First-principles data

Compound; Symmetry; Theory; Result; experiment
Sr₃MgGe₂O₈; #15; r2SCAN shifted to the HSE06 gap; "refractive index for 589 nm light polarised parallel to the a-axis 1.78; refractive index for 589 nm light polarised parallel to the b-axis 1.79; refractive index n_c at 589 nm 1.80"; -
C₁₇H₁₂O₄; #2; r2SCAN+rVV10 shifted to the HSE06 gap; "principal refractive index at 589 nm (37° from a) 1.58; principal refractive index at 589 nm (33° from b) 1.99; refractive index at 57° from [001] at a wavelength of 589 nm 2.17"; -
zirconium pyroarsenate (ZrAs₂O₇); #14; r2SCAN shifted to the HSE06 gap; "refractive index for 589 nm light polarised parallel to the b-axis 1.71; 589 nm index of refraction with vibration direction nearly normal to (001) 1.71; principal refractive index at 589 nm (4° from a) 1.73"; -
SrBeGeO4; I-4; r2SCAN shifted to the HSE06 gap; "refractive index at 589 nm (E ⊥ c) 1.70; refractive index n_c at 589 nm 1.69"; -
palladium(II) oxychloride (Pd₂OCl₂); #141; r2SCAN shifted to the HSE06 gap; "refractive index at 589 nm (E ⊥ c) 2.42; refractive index n_c at 589 nm 2.69"; -
Cs₂VTe₂Se; #12; r2SCAN+rVV10 shifted to the HSE06 gap; "refractive index for 589 nm light polarised parallel to the b-axis 2.18; principal refractive index at 589 nm (13° from a) 2.77; refractive index at 49° from [001] at a wavelength of 589 nm 3.11"; -
Au₄SiP₈; #88; r2SCAN shifted to the HSE06 gap; "refractive index at 589 nm (E ⊥ c) 5.13; refractive index n_c at 589 nm 5.01"; -
GaTeF; #6; r2SCAN+rVV10 shifted to the HSE06 gap; "principal refractive index at 589 nm (6° from a) 2.33; 589 nm index of refraction with vibration direction nearly normal to (001) 2.73; refractive index for 589 nm light polarised parallel to the b-axis 2.92"; -
Cs₂HgSiTe₄; #121; r2SCAN+rVV10 shifted to the HSE06 gap; "refractive index at 589 nm (E ⊥ c) 2.90; refractive index n_c at 589 nm 3.14"; -
lithium metaarsenate (LiAsO₃); #15; r2SCAN shifted to the HSE06 gap; "refractive index at 6° from [001] at a wavelength of 589 nm 1.70; refractive index for 589 nm light polarised parallel to the b-axis 1.75; 589 nm index of refraction with vibration direction approximately normal to (100) 1.76"; -
GdAtBr₂; #12; r2SCAN+rVV10 shifted to the HSE06 gap; "refractive index at 35° from [001] at a wavelength of 589 nm 1.93; principal refractive index at 589 nm (49° from a) 2.02; refractive index for 589 nm light polarised parallel to the b-axis 2.04"; -
zinc metasilicate (ZnSiO₃); #72; r2SCAN shifted to the HSE06 gap; "refractive index for 589 nm light polarised parallel to the a-axis 1.64; refractive index for 589 nm light polarised parallel to the b-axis 1.61; refractive index n_c at 589 nm 1.68"; ZnSiO3 (amorphous): refractive index = 1.65 (at 589 nm)
apatite-type barium bromophosphate; -; r2SCAN shifted to the HSE06 gap; "refractive index at 589 nm (E ⊥ c) 1.74; refractive index n_c at 589 nm 1.75"; -
CsTl₂SF; #11; r2SCAN+rVV10 shifted to the HSE06 gap; "principal refractive index at 589 nm (23° from a) 2.37; refractive index for 589 nm light polarised parallel to the b-axis 3.00; refractive index at 12° from [001] at a wavelength of 589 nm 3.18"; -
LiTl2RhCl6; P-3m1; r2SCAN+rVV10 shifted to the HSE06 gap; "refractive index at 589 nm (E ⊥ c) 2.14; refractive index n_c at 589 nm 2.11"; -
Y₂CuS₄; #14; r2SCAN shifted to the HSE06 gap; "refractive index n for 589 nm light polarised normal to (001) 2.89; refractive index for 589 nm light polarised parallel to the b-axis 2.99; refractive index for 589 nm light polarised parallel to the a-axis 3.00"; -
α-PbO2-type magnesium fluoride; -; r2SCAN shifted to the HSE06 gap; "refractive index for 589 nm light polarised parallel to the a-axis 1.38; refractive index for 589 nm light polarised parallel to the b-axis 1.38; refractive index n_c at 589 nm 1.39"; "MgF2 (P42/mnm): refractive index = 1.39 (single crystal, along c, typical value); MgF2 (tetragonal, P42/mnm): refractive index = 1.378 (at 589 nm, in the basal plane, 298 K)"
CeAg₂TeO₆; #148; r2SCAN shifted to the HSE06 gap; "refractive index at 589 nm (E ⊥ c) 2.38; refractive index n_c at 589 nm 2.27"; -
PbPtO4; C2/m; r2SCAN+rVV10 shifted to the HSE06 gap; "refractive index at 589 nm normal to the bc plane 2.44; refractive index for 589 nm light polarised parallel to the b-axis 3.14; refractive index n_c at 589 nm 3.43"; -
C₄H₃FN₂O₂; #14; r2SCAN+rVV10 shifted to the HSE06 gap; "refractive index at 20° from [001] at a wavelength of 589 nm 1.47; refractive index for 589 nm light polarised parallel to the b-axis 1.82; principal refractive index at 589 nm (37° from a) 2.06"; -
CrNpF₆; #148; r2SCAN+U shifted to the HSE06 gap; "refractive index at 589 nm (E ⊥ c) 1.82; refractive index n_c at 589 nm 1.93"; -
C₁₁H₁₂O₂; #2; r2SCAN+rVV10 shifted to the HSE06 gap; "refractive index at 37° from [001] at a wavelength of 589 nm 1.57; principal refractive index at 589 nm (37° from a) 1.87; principal refractive index at 589 nm (37° from b) 1.94"; -
Tl₃PaF₇; #8; r2SCAN shifted to the HSE06 gap; "589 nm index of refraction with vibration direction approximately normal to (100) 1.77; refractive index for 589 nm light polarised parallel to the b-axis 1.81; refractive index at 9° from [001] at a wavelength of 589 nm 1.89"; -
BiB₄O₆(OH)₃; #2; r2SCAN shifted to the HSE06 gap + SOC; "principal refractive index at 589 nm (44° from a) 1.70; refractive index at 26° from [001] at a wavelength of 589 nm 1.74; principal refractive index at 589 nm (47° from b) 1.82"; -